First-principles data

scalar-relativistic Hartree-Fock gives a neutral Cr atom interacting with a neutral Hf atom in vacuum (most stable electronic state found, E = 0 for the dissociated atoms) (remark: not checked against measurements; lacks spin-orbit coupling, which matters here) an interaction energy (1.6 Å apart) of 10.64 eV, an interaction energy (1.8 Å apart) of 5.586 eV and an interaction energy (2 Å apart) of 3.236 eV. scalar-relativistic ωB97M-V predicts that an isolated pair of neutral He atoms (lowest electronic state found, relative to the separate atoms) (remark: the same calculation in r2SCAN missed its lab check on noble gases' repulsion below 80 eV) has an interaction energy (0.25 Å apart) of 88.12 eV, an interaction energy (0.3 Å apart) of 65.17 eV, an interaction energy (0.35 Å apart) of 50.87 eV, an interaction energy (0.4 Å apart) of 40.59 eV, an interaction energy (0.45 Å apart) of 32.97 eV and an interaction energy (0.5 Å apart) of 27.11 eV. scalar-relativistic Hartree-Fock predicts that a neutral Ne atom interacting with a neutral Te atom in vacuum (most stable electronic state found, E = 0 for the dissociated atoms) (remark: not checked against measurements) has an interaction energy (0.5 Å apart) of 1018.5 eV, an interaction energy (0.6 Å apart) of 584.8 eV, an interaction energy (0.7 Å apart) of 361.1 eV, an interaction energy (0.8 Å apart) of 232.3 eV, an interaction energy (0.9 Å apart) of 146.5 eV and an interaction energy (1 Å apart) of 91.06 eV. scalar-relativistic Hartree-Fock gives a neutral S atom interacting with a neutral Xe atom in vacuum (most stable electronic state found, E = 0 for the dissociated atoms) (remark: not checked against measurements) an interaction energy (2 Å apart) of 4.010 eV, an interaction energy (2.2 Å apart) of 2.548 eV, an interaction energy (2.4 Å apart) of 2.088 eV, an interaction energy (2.6 Å apart) of 1.395 eV, an interaction energy (2.8 Å apart) of 0.816 eV and an interaction energy (3 Å apart) of 0.472 eV.